Computed values

RPBE//r²SCAN+rVV10 predicts that the reaction GaH(g) → GaH* (adsorption of a growth species) on AlN(0001)-2×2, N adatom structure, H-covered (slab model with a 1.00 nm² lateral cell) (remark: not checked against measurements; a bond of the slab itself opens) has an energy change on adsorption ΔE of -1.26 eV.
PBE0-D3(BJ)//ωB97X-D3(BJ) gives the gas-phase ion-pair formation e⁻ + Pt(MeCp)Me3 → PtMe3⁺ + MeCp⁻ + e⁻ (remark: not checked against measurements) an Eth (thermochemical, 0 K) of 8.10 eV.
transition-state theory on rev-vdW-DF2//r²SCAN+rVV10 predicts that Mo(CO)6 adsorbed on a full inhibitor layer of 1-octanethiol (bound by OctSH → C8H17S* + ½ H2; 5.9 per nm²) on bare Mo(110) (1.54 nm² cell, gas at 10 Pa) (remark: not checked against measurements; with estimated vibrations) has a log10 of the equilibrium site occupancy (fraction of sites) by the intact molecule at 250 °C, neglecting reactions of -10.4.
transition-state theory on rev-vdW-DF2//r²SCAN+rVV10 gives the reaction Ru(tmm)(CO)3 → Ru(tmm)(CO)2* + CO* (Ru(tmm)(CO)3 = tricarbonyl(trimethylenemethane)ruthenium) at a full inhibitor layer of methanesulfonic acid (bound by MeSO3H → CH3SO3* + ½ H2; 5.4 per nm²), less one molecule per cell, on bare Cu(111) (1.48 nm² cell, gas at 10 Pa) (remark: not checked against measurements; from a constrained structure, not a true saddle; the inhibitors move aside, over an unknown barrier; the product can fall back, so it assumes a further step that takes 1 s; the reference layer relaxed to a lower form; with estimated vibrations) a lg(r_net / s⁻¹) per site, competing pathways excluded, T = 150 °C of -22.2, a lg(r_net / s⁻¹) per site, competing pathways excluded, T = 250 °C of -19.0 and a lg(r_net / s⁻¹) per site, competing pathways excluded, T = 350 °C of -18.0.
r²SCAN with semicore states predicts that a Ga atom (bonded to 4 O at 1.81 to 1.92 Å) in Ga2O3 with an amorphous structure (pristine structure from quench run 3) (remark: such values missed their lab check; a learned potential made the glass) has a ⁷¹Ga quadrupolar coupling constant C_Q of -20.9 MHz.
HSE06-D3(BJ)//r²SCAN+rVV10 predicts that MoO2Cl2 adsorbed on a full inhibitor layer of CF3COOH (bound by CF3COOH + OH* → C2O2F3* + H2O; 3.6 per nm²), less one molecule per cell, on amorphous Al2O3 with 7.2 OH/nm² (1.11 nm² of surface per supercell) (remark: not checked against measurements; one patch of a glass that a learned potential made; the slab has a lower form) has an E_ads of the molecule (negative = bound) of -1.19 eV.
HISS predicts that nitrogen incorporated in place of oxygen in an amorphous oxide of In, Ga and Zn in the atomic ratio 2:1:1 (O site originally coordinated by two Ga (1.86, 1.88 Å), one Zn (2.10 Å) and one In (2.14 Å)) (remark: a learned potential made the glass; not checked against measurements, and a related check on crystals missed; one site in one model) has a (+/-) charge transition level below the CBM of 1.44 eV and a (+/-) charge transition level above the VBM of 1.72 eV.
HSE06 gives a Si DB backed by three C atoms near the 4H-SiC(0001)/Al2O3 interface (d = 0.9 Å into 4H-SiC, interface 1: Al2O3/Si-face 4H-SiC(0001)) (remark: one site in one model; this method failed its lab check) a vertical +1-to-0 level measured from the valence band maximum of 4H-SiC of 2.79 eV, a reorganization energy in the final charge state, q = +1 → 0 of 1.13 eV, a vertical 0-to-+1 level measured from the valence band maximum of 4H-SiC of 0.56 eV, a reorganization energy in the final charge state, q = 0 → +1 of 1.09 eV and a total mass-weighted displacement, +1/0 of 2.4 amu^½ Å.
rev-vdW-DF2 gives AlH3(N(CH3)3) adsorbed on Al/Ni-terminated NiAl(110) precovered with 1.2 acac per nm² (1.64 nm² cell, acac: acetylacetonate) (remark: this method missed its lab check on clean surfaces) a chemisorption or physisorption energy (negative if bound) of -1.90 eV.
r²SCAN gives a Zn atom (neighbours O at 1.98, 1.99, 2.02 and 2.09 Å; H at 1.77 Å; nearest metal In at 2.97 Å; 1.77 Å from the defect) at interstitial H (charge 0; as H on metal; nearest metals Zn at 1.8 Å, Ga at 2.1 Å, Ga at 2.4 Å, Ga at 2.6 Å and Ga at 3.3 Å) in a-InGaZnO4 obtained at a quenching rate of 3 K ps⁻¹ (remark: a learned potential made the glass; the structure isn't a minimum in HSE06; the isotropic part lacks core polarization; this form is never the stable one in HSE06) a Fermi contact term a_iso for ⁶⁷Zn of -40.1 MHz, a smallest-magnitude principal value of the ⁶⁷Zn hyperfine tensor of -23.8 MHz, a principal ⁶⁷Zn hyperfine coupling constant of intermediate magnitude of -46.0 MHz and a ⁶⁷Zn hyperfine coupling Azz (largest-magnitude principal value) of -50.4 MHz.
HSE06 on r²SCAN geometries gives a Zn atom (bonded to 4 O; 3.75 Å from the defect) at an O vacancy holding two H (charge +2; as one H on metal and a hydroxyl; the missing O was bonded to 1 Ga and 3 Zn; nearest metals Ga at 1.7 Å, Zn at 2.0 Å, Zn at 2.1 Å, Zn at 2.4 Å and Ga at 3.3 Å) in amorphous InGaZnO_x (In/Ga/Zn molar ratio 1/3/6) (remark: such values missed their lab check; a learned potential made the glass; includes a lasting rearrangement of the glass) an electric quadrupole interaction constant C_Q(⁶⁷Zn) of 26.3 MHz.
rev-vdW-DF2 predicts that a Cp adlayer on Al-terminated Al3Ta(110) (slab area 1.4 × 10⁻¹⁴ cm² per cell) (remark: not checked against measurements) has a ΔEf per adsorbate at 0.7 nm^-2 vs. CH4(g) and H2(g), mean of 4.91 eV, a ΔEf per adsorbate at 1.4 nm^-2 vs. CH4(g) and H2(g), mean of 4.93 eV, a ΔEf per adsorbate at 2.2 nm^-2 vs. CH4(g) and H2(g), mean of 4.99 eV, a ΔEf per adsorbate at 2.9 nm^-2 vs. CH4(g) and H2(g), mean of 5.13 eV, a ΔEf per adsorbate at 3.6 nm^-2 vs. CH4(g) and H2(g), mean of 5.27 eV and a ΔEf per adsorbate at 4.3 nm^-2 vs. CH4(g) and H2(g), mean of 5.46 eV.
RPBE ΔSCF on r²SCAN+rVV10 geometries gives a surface N atom (bonded to 5 Ti, and to Zr of the adsorbate; 0.2 Å above the adsorbate-free surface's top heavy atom) beside intact adsorbed ZrCp(NMe2)3 on bare (100) face of TiN (0.86 nm⁻² coverage) (remark: its lab check passed, but had no case like this) an EB(N 1s) (EF = 0, calibrated to one experimental line) of 397.31 eV and an EB(N 1s) − EB(substrate N 1s) of 0.09 eV.
HSE06 gives interstitial H near the interface of amorphous SiO2 on amorphous InGaZnO4 (0.6 Å into the amorphous InGaZnO4 from interface 2, bonded to 1 O at charge +1, bonded to 1 O at charge -1, Fermi level at the VBM of amorphous InGaZnO4, against H2 molecules) (remark: one site in one model; the H stays a proton, with its electrons on the stack's own atoms; its depth differs with its charge; not checked against measurements) a defect formation energy in charge state -1 of 3.25 eV.
CCSD(T)//PBE0-D3(BJ) predicts that the gas-phase reaction GaMe2(SMe) → GaMe2 + SMe (remark: not checked against measurements) has a bond dissociation enthalpy at 298 K of 352.3 kJ/mol.
ωB97M-V/SMD//B3LYP-D4 predicts that the Sn(OH)3-NHSn(OH)3 + H2O reaction (aq, Sn–N cleavage, cluster model of oxidized Sn nitride surface) (3 extra explicit H2O, pure water, hydrolysis reaction) (remark: this method missed its lab check; the change with temperature is unreliable; the metal has fewer neighbors than in many solids, so may react far more easily than its film; the metal may hold too few waters; ωB97M-V's barriers on metals are below measured ones; forms with a further bridge, which can be much lower, were left out) has a maximum Gibbs energy rise from the reactants or any minimum to a later transition state at 80 °C of 50.6 kJ/mol, a base-10 logarithm of the per-bond Eyring rate (s⁻¹) in neat water at 80 °C of 5.4, a maximum Gibbs energy rise from the reactants or any minimum to a later transition state at 160 °C of 50.5 kJ/mol and a base-10 logarithm of the per-bond Eyring rate (s⁻¹) in neat water at 160 °C of 6.9.
r²SCAN on r²SCAN+rVV10 geometries predicts that intact adsorbed InCl3 on bare Si(100), with buckled dimers (p(2×2)) (coverage 0.85 per nm²) (remark: partly dissociated, with a bond stretched by over 18%; at best metastable, as a reacted form is lower) has an adsorbate-induced vacuum level shift relative to the adsorbate-free surface of 0.60 eV.
PBE0-D3(BJ) predicts that the gas-phase reaction Hf(SiMe3)(OMe)3 → Hf(OMe)3 + SiMe3 (remark: not checked against measurements) has a bond dissociation enthalpy at 298 K of 254.7 kJ/mol and an entropy of reaction, ΔS_rxn (T = 298 K, P = 1 bar) of 200 J/(mol K).
PBEsol on HSE06 geometries predicts that a vacancy of O in wurtzite ZnO (P63mc) (charge +1, spin 1/2, about C3v symmetry, nucleus: Zn with 3 O at 1.92 Å, 3.41 Å from the atom with the most spin) (remark: this charge is never the stable one) has an eQV_zz/h (⁶⁷Zn) of 50.4 MHz and a site spin magnetisation (Voronoi-cell integration) of 0.107 electrons.
LAK on r²SCAN geometries predicts that an O atom (bonded to 3 In; 3.35 Å from the defect) at an O vacancy (charge +2; the missing O was bonded to 3 In; nearest metals In at 2.2 Å, In at 2.6 Å, In at 2.7 Å, In at 3.4 Å and In at 3.7 Å) in amorphous In2O3 (remark: such values missed their lab check; a learned potential made the glass; includes a lasting rearrangement of the glass) has a nuclear quadrupole coupling constant C_Q of ¹⁷O of 4.33 MHz.
r²SCAN+rVV10 gives one Zr atom on free-standing monolayer 1T-SnS2 with one S vacancy in the upper face (remark: not checked against measurements; may not be converged; the highest hop lies on one face, not in the crossing; a lower state that displaces an atom of the sheet isn't counted) an activation energy for penetration of the sheet from its lowest-energy site of 3.01 eV.
r²SCAN+rVV10 predicts that a freestanding (100) film of orthorhombic TiO2 (brookite, space group Pbca) with a thickness of 6 cation layers (Miller indices refer to a 9.2 × 5.4 × 5.1 Å cell, 1 O per 28 Å² cell on each surface replaced by 2 F each) (remark: not checked against measurements; the k-mesh can miss a band edge) has an electron affinity from the bulk CBM, averaged over both surfaces of 6.00 eV.
r²SCAN predicts that Ta at the Σ5 (210)[001] symmetric tilt grain boundary in fcc Rh (substitutional at Rh site, 1.24 solute atoms/nm²) has a d_min(Ta-Rh) of 2.60 Å, a Bader charge of the Ta solute of 1.62 e and an expansion normal to the boundary relative to the clean boundary of 0.02 Å.
PBEsol at r²SCAN's lattice gives a B_Hf center in monoclinic HfO2 (P2_1/c) (charge -1, C1 symmetry, local vibrational mode: the 3rd highest of 3, mostly of atoms other than the defect's B) (remark: its lab check passed, but had no case like this) a harmonic vibrational frequency of 947 cm⁻¹.